We ran hybrid DFT (HSE06) on a Sb substitutional on Zn (Sb_{Zn}) in wurtzite zinc oxide (defect charge of +3) and found that its distance from Sb to O (the 4 nearest O) is 1.89 Å and its stretching force constant between Sb and O (the 4 nearest O) is 23.4 eV/Å².